{"compound": "α-cristobalite SiO2(101) with 4.9 single silanols per nm²", "system": "reaction O-Si(SiCl3)Cl2* + H2O + H2O → O-Si(SiCl3)Cl(OH)* + HCl + H2O (co-reactant's ligand exchange; following O-H* + Si2Cl6 → O-Si(SiCl3)Cl2* + HCl; the grafted Si is bonded to one O of the surface; SiCl3 = trichlorosilyl), 1.63 nm² cell", "method": "RPBE//r2SCAN+rVV10", "remark": "not checked against measurements", "pre-reaction co-adsorption energy of both molecules, negative for binding [eV]": -0.54, "energy of reaction between isolated reactants and isolated products [eV]": -0.03, "reaction energy for the lowest-energy site found, between separated reactants and separated products [eV]": -0.14, "reaction energy ΔE, separated reactants → adsorbed products (before desorption) [eV]": -0.09, "E(both gaseous products desorbed) − E(both adsorbed) [eV]": 0.07}